Simulation summary

1. HgMg2Te3 (Cc), point defect Co_i: the study of a defect (r²SCAN+rVV10, against HSE06's band edges) defect's formation energy in mid-gap, under the growth that favours it 1.67 eV, interstitial's formation energy in mid-gap, from its element 1.67 eV
2. Hg2CuBSe4 (I-4), point defect F_i: the study of a defect (r²SCAN, against HSE06's band edges) defect's formation energy in mid-gap, under the growth that favours it 1.55 eV, interstitial's formation energy in mid-gap, from its element -2.32 eV
3. In4GeS4 (Pa-3), Zn on Ge's site: the study of a defect (r²SCAN, against HSE06's band edges, with one trapped carrier's self-interaction removed) defect's formation energy in mid-gap, under the growth that favours it 2.40 eV
4. CuLaOSe (P4/nmm), point defect Ni_Cu: the study of a defect (r²SCAN, against HSE06's band edges) defect's formation energy in mid-gap, under the growth that favours it 0.51 eV
5. InSiAs (Imm2), interstitial Ag: the study of a defect (r²SCAN+rVV10, against HSE06's band edges) defect's formation energy in mid-gap, under the growth that favours it 1.73 eV, interstitial's formation energy in mid-gap, from its element 1.73 eV
6. wolframite-type TaGaO4, point defect Na_i: the study of a defect (r²SCAN, against HSE06's band edges, with one trapped carrier's self-interaction removed) defect's formation energy in mid-gap, under the growth that favours it 2.14 eV, interstitial's formation energy in mid-gap, from its element 0.18 eV
7. MgO (Fm-3m), point defect Be_i: the study of a defect (r²SCAN, against HSE06's band edges) defect's formation energy in mid-gap, under the growth that favours it 2.15 eV, interstitial's formation energy in mid-gap, from its element 2.15 eV
8. cubic perovskite SrSiO3, point defect Al_Si: the study of a defect (r²SCAN, against HSE06's band edges) defect's formation energy in mid-gap, under the growth that favours it -1.55 eV